First-principles data

r2SCAN gives Pb₃Lu₅ [P6₃/mcm, #193] a theoretical band gap with SOC of 0.00 eV. r2SCAN+rVV10 predicts that MnKP₂Se₇ [P1, #1] has a K 3p PDOS per atom integrated over occupied states of 6.0, a mean energy of the filled potassium 3p states measured from the Fermi level of -14.11 eV, a Mn 3d PDOS per atom integrated over occupied states of 5.3, a mean energy of the filled manganese 3d states measured from the Fermi level of -3.40 eV, a P 3p PDOS per atom integrated over occupied states of 3.0 and a Se 4p PDOS per atom integrated over occupied states of 4.5. r2SCAN gives Sc2WMn3 [C2/m] an elastic stiffness constant C44 of 56.8 GPa, an elastic stiffness constant C55 of 49.8 GPa, an elastic stiffness constant C66 of 45.7 GPa, an elastic stiffness constant C15 of -5.6 GPa, an elastic stiffness constant C25 of -0.2 GPa and an elastic stiffness constant C35 of 8.9 GPa. r2SCAN with spin–orbit coupling predicts that ordered Mg₀.₅Hg₀.₅Te [P4̄m2, #115] has a valence-band split-off energy of 0.78 eV, a SOC-induced valence-band spin splitting of 0.00 meV, a valence-band linear Rashba/Dresselhaus spin-splitting coefficient of 0.23 eV Å and a spin-splitting energy ΔE (CB) of 0.00 meV. r2SCAN+rVV10 gives Y₆As₂Te₃Se [C2/m, #12] a reflectance at a wavelength of 450 nm of 24 %, a reflectance at a wavelength of 550 nm of 22 %, a reflectance at a wavelength of 633 nm of 19 % and a reflectance at a wavelength of 650 nm of 20 %. r2SCAN+rVV10 gives SeBr₂ [Fd3̄m, #227] a shortest Se–Br bond length of 2.57 Å. r2SCAN gives Ga₂Pd₂TiMg [P3̄m1, #164] an average volume per atom of 15.9 Å3/atom. r2SCAN+rVV10 predicts that C₁₈H₁₆N₂S₃ [C2/c, #15] has a S 3p PDOS per atom integrated over occupied states of 3.9 and an occupied S 3p band centre relative to the VBM of -2.94 eV. r2SCAN predicts that FeNb₄P [P4/mcc, #124] has a B_0 of 194 GPa. r2SCAN predicts that Mo4ZnAlC2 [P-6m2] has a Zn-site V_zz of -5.56 ×10²¹ V/m², a zinc electric field gradient (EFG) asymmetry parameter of 0.00, a modulus of the zinc nuclear quadrupole coupling e²Qq/h of 16.4 MHz, a highest nuclear quadrupole resonance frequency of zinc of 4.92 MHz, an Al-site V_zz of -3.90 ×10²¹ V/m² and an aluminum electric field gradient (EFG) asymmetry parameter of 0.00. r2SCAN gives Sn₇Pt₂Ca₃ [Cmmm, #65] a theoretical band gap with SOC of 0.00 eV. r2SCAN gives Ga₂TiHf₂ [P4/mbm, #127] an elastic stiffness constant C11 of 230 GPa, an elastic stiffness constant C12 of 66.9 GPa, an elastic stiffness constant C13 of 92.5 GPa, an elastic stiffness constant C33 of 187 GPa, an elastic stiffness constant C44 of 114 GPa and an elastic stiffness constant C66 of 91.6 GPa. r2SCAN+U predicts that NiLaBaO₄ [I4mm, #107] has a formation energy from the elements of -2.60 eV atom⁻¹. r2SCAN gives AuAc₂As₂O [C2/m, #12] a closest As–As contact distance of 2.46 Å, a shortest Ac–O bond length of 2.53 Å and a shortest Au–As bond length of 2.54 Å. r2SCAN predicts that AmTa2O7 [C2/m] has a width of the fully spin-polarized energy window below the VBM of 0.52 eV and an energy of the other spin channel's band edge above the conduction band minimum of 2.17 eV. r2SCAN+rVV10 gives InSr₂N [P2₁/m, #11] an average volume per atom of 27.2 Å3/atom.